HSE06 hybrid DFT gives a Be substitutional on Ga paired with a Ca substitutional on Ga (Be_Ga–Ca_Ga) in α-gallium nitride (in its lowest form at each charge) (remark: not checked against measurements) an algebraically smallest eigenvalue of Pij, the elastic dipole tensor, in the -1 charge state with EF at the valence-band edge (positive if the crystal expands) of 3.0 eV, a middle principal elastic dipole moment at charge -1, Fermi level at VBM (sign convention: positive expands the crystal) of 4.3 eV and a maximum principal elastic dipole, charge -1, EF − E_VBM = 0 (positive for expansion) of 5.5 eV. optB86b-vdW on r²SCAN geometries gives Bi on Ir's site in IrAl (space group Pm-3m) (remark: not checked against measurements; may not be converged with the cell's size) a Bi impurity formation energy, referenced to bulk Bi and bulk Ir of 6.15 eV. DD-PBE0 on HSE06 geometries predicts that Cl on O's site next to N on O's site in monoclinic ZrO2 (space group P21/c) (charge -1, spin 1/2, on the O site with 4 Zr at a mean 2.21 Å and the O site with 3 Zr at a mean 2.09 Å, about C1 symmetry, nucleus: Zr with 6 O at 2.10 to 2.28 Å and 1 Cl at 2.42 Å, with the most spin) (remark: hardly checked against measurements for such a metal; the orbital term is left out, and may be large; the isotropic part lacks core polarization) has an axial hyperfine parameter b of ⁹¹Zr (defined by A∥ = a + 2b) of -10.2 MHz. LAK on r²SCAN geometries predicts that a Zn atom (bonded to 4 O; 2.96 Å from the defect) at an O vacancy holding two H (charge +2; as one H on metal and a hydroxyl; the missing O was bonded to 4 Zn; nearest metals Zn at 1.9 Å, Zn at 1.9 Å, Zn at 2.3 Å, Zn at 2.9 Å and Zn at 3.1 Å) in amorphous Ga-Zn oxide (Ga:Zn = 1:5) (remark: such values missed their lab check; a learned potential made the glass) has a ⁶⁷Zn quadrupole coupling constant (C_Q) of 32.7 MHz. r2SCAN meta-GGA predicts that an N dangling bond (back-bonded to two Ga and one Al) near the Al2O3/Al0.25Ga0.75N(0001) interface (1.1 Å into the Al0.25Ga0.75N from interface 2, the N face, (000-1), of Al0.25Ga0.75N against Al2O3, total charge 0, reaction: N-H → bare N + H on a nearby anion) (remark: one path at one site in one model; the end is hardly a minimum; not checked against measurements) has a reverse barrier of 0.03 eV and a ΔE = E_final − E_initial of 2.12 eV. harmonic transition-state theory on RPBE//rev-vdW-DF2 predicts that the reaction HCHO* → CH2* + O* on Ru(0001) precovered with 1.3 hfac per nm² (1.59 nm² cell, hfac: hexafluoroacetylacetonate) (remark: any barrier to entering the layer is left out) has a log10 of the reactive sticking coefficient at 300 °C, neglecting site blocking by the layer of -7.2. optB88-vdW//rev-vdW-DF2 gives the Si-terminated HfSi(210) slab (bulk axes b < c < a) with adsorbed cyclic C(CH3)(SiH3)CHCHCHCH (remark: the same calculation in rev-vdW-DF2 missed its lab check on binding energies) a harmonic Gibbs free energy of adsorption at 10 Pa and 200 °C of -0.52 eV, a harmonic Gibbs free energy of adsorption at 10 Pa and 300 °C of -0.23 eV and a harmonic Gibbs free energy of adsorption at 10 Pa and 400 °C of 0.07 eV. DFT (PBEsol) predicts that the band of the twist of NH2 bonded to two Hf (mixed with the wag of NH2 bonded to two Hf; 2 modes per cell) at the reacting site before the step N-H* + MoO2Cl2 → N-MoO2Cl* + HCl on m-HfO2(001), aminated, with bridging NH2 and bridging OH densities of 3.8 and 3.8 per nm² respectively (1.1 nm² cell) (remark: such values missed their lab check in r2SCAN+rVV10) has an intensity-weighted ⟨ν̃_harm⟩ of 669 cm^-1.